Calculated properties

ZrHfCSb (P-3m1) by PBEsol => density of electronic states g(E) within roughly 0.2 eV on either side of the Fermi level 0.473 states/eV per atom, G_Hill 66.07 GPa, VRH-averaged elastic modulus E 172.8 GPa, elastic constant C11 198.7 GPa, elastic constant C12 122.0 GPa, elastic constant C13 114.0 GPa
Ti5CrRh4 (P4/mmm) by PBEsol => density of electronic states g(E) within roughly 0.2 eV on either side of the Fermi level 0.920 states/eV per atom
GaFe5Ti4 (P4/mmm), (110)-oriented surface, 6.2 Å thick film by r2SCAN (remark: doubtful) => density of electronic states g(E) within roughly 0.2 eV on either side of the Fermi level 0.789 states/eV per atom, spin polarization around the Fermi energy -32.15 %, max. atomic spin moment ms 2.473 μ_B
Ti3Se (Cmcm) by PBEsol => density of electronic states g(E) within roughly 0.2 eV on either side of the Fermi level 0.794 states/eV per atom, G_Hill 64.47 GPa, VRH-averaged elastic modulus E 167.5 GPa, Hill-averaged Poisson ratio 0.299, vL (polycrystal) 6.202 km/s, polycrystalline transverse sound velocity 3.321 km/s
ScPd7Ga2 (I4/mmm) by r2SCAN+SOC => density of electronic states g(E) within roughly 0.2 eV on either side of the Fermi level 0.170 states/eV per atom
ScRuIn, (10-10) film, about 11 Å thick (on the ordered crystal's own axes) by r2SCAN => density of electronic states g(E) within roughly 0.2 eV on either side of the Fermi level 0.707 states/eV per atom
Sc4AsTe3 (I4/mmm), (100) surface, 14.2 Å film by HSEsol => density of electronic states g(E) within roughly 0.2 eV on either side of the Fermi level 0.481 states/eV per atom
Ga5AgMg4 (P4/mmm), (110)-oriented surface, 8.5 Å thick film by PBEsol => density of electronic states g(E) within roughly 0.2 eV on either side of the Fermi level 0.420 states/eV per atom
Nb2Se (C2/m), (100)-oriented surface, 6.9 Å thick film by PBEsol (remark: doubtful) => density of electronic states g(E) within roughly 0.2 eV on either side of the Fermi level 0.616 states/eV per atom
Al3Co (P4_2/mnm), (100)-oriented surface, 15.5 Å thick film by HSE06 => density of electronic states g(E) within roughly 0.2 eV on either side of the Fermi level 0.306 states/eV per atom
SrCaAg (I4mm) by HSE06 => density of electronic states g(E) within roughly 0.2 eV on either side of the Fermi level 0.692 states/eV per atom, average electron speed at the Fermi level 5.675 10⁵ m/s
Zn5NbHf4 (P4/mmm) by r2SCAN (remark: doubtful) => density of electronic states g(E) within roughly 0.2 eV on either side of the Fermi level 0.429 states/eV per atom
Hf5N4 (I4/m), (100)-oriented surface, 10.6 Å thick film by HSEsol => density of electronic states g(E) within roughly 0.2 eV on either side of the Fermi level 0.389 states/eV per atom
Ni2TiHf2 (Immm), (001)-oriented surface, 4.2 Å thick film by r2SCAN => density of electronic states g(E) within roughly 0.2 eV on either side of the Fermi level 1.177 states/eV per atom
CuRh5 (P4/mmm) by HSEsol => density of electronic states g(E) within roughly 0.2 eV on either side of the Fermi level 0.887 states/eV per atom
GaFe4Ti5 (P4/mmm), (101)-oriented surface, 11.5 Å thick film by HSE06 => density of electronic states g(E) within roughly 0.2 eV on either side of the Fermi level 0.303 states/eV per atom